Q: What does MACE-MPA-0+D3(BJ) (machine-learned potential) give for HfSnS2Se2 (P2/m)?
A: The minimum optical phonon frequency ω_min at the Γ point (imaginary modes negative) is 55.92 1/cm.

Q: What does PET-OMAD-S (machine-learned potential) give for PtPdGeSi (Pmc21)?
A: The minimum optical phonon frequency ω_min at the Γ point (imaginary modes negative) is 43.12 1/cm.